## [MoF(OH)(H₂O)₄]⁺ in aqueous solution, octahedrally coordinated, quartet spin state
B3LYP-D4/C-PCM with no outer waters results
r(Mo–F): 1.997 Å
Mo–O(hydroxo) bond length: 2.013 Å
d_min(Mo–OH2): 2.175 Å
greatest molybdenum–oxygen bond length to an aqua ligand: 2.234 Å

## [MoOF₄(H₂O)]⁰(aq), distorted octahedral structure, 2S + 1 = 1
B3LYP-D4/C-PCM with no outer waters results
r(Mo–F): 1.870 Å
Mo–O(oxido) bond length: 1.657 Å
distance between molybdenum and the coordinated water oxygen: 2.331 Å

## [MoO₃F(H₂O)]⁻ anion in water, distorted trigonal bipyramidal, singlet
B3LYP-D4/C-PCM with no outer waters results
r(Mo–F): 1.927 Å
Mo–O(oxido) bond length: 1.735 Å
distance between molybdenum and the coordinated water oxygen: 2.574 Å